[rMS-RPBEl] Mn2Sb2O7 (Fd-3m), S substituting for O (4-fold site), 1 in 28 (remark: not the ground state; doubtful: it includes the strain energy of another functional's geometry): substitution energy E_sub = 0.91 eV